First-principles data

| Compound | Symmetry | Theory | Calculated band gap [eV] | measured |
|---|---|---|---|---|
| Ir1 Mn2 Rh1 | Cmmm, no. 65 | DFT-r2SCAN | 0.0 | - |
| C1 Ga2 | I-4m2, no. 119 | DFT-r2SCAN | 0.0 | - |
| Cu1 Fe3 O6 | Ia-3, no. 206 | r2SCAN+U | 0.6 | - |
| Al1 O4 V1 | Cmcm, no. 63 | DFT-r2SCAN | 3.5 | - |
| Ba4 Ir1 O8 | P3121, no. 152 | DFT-HSE06 | 2.1 | - |
| In2 Sb2 Te3 | R-3m, no. 166 | rev-vdW-DF2 | 0.0 | - |
| C1 O5 Zn3 | P21, no. 4 | r2SCAN+rVV10 | 2.7 | - |
| Cd1 F1 Na1 O1 | P4/mmm, no. 123 | r2SCAN+rVV10 | 0.6 | - |
| SnNb2O5 | Pmmm | r2SCAN+rVV10 | 0.0 | - |
| H7 Li10 Rh2 | P-3m1, no. 164 | DFT-HSE06 | 0.0 | - |
| wurtzite LiCl | - | DFT-r2SCAN | 6.7 | LiCl (rock salt, Fm-3m): band gap 9.4 eV (mostly low-temperature values) |
| Al3 Bi1 Te3 | C2221, no. 20 | DFT-HSE06 | 1.7 | - |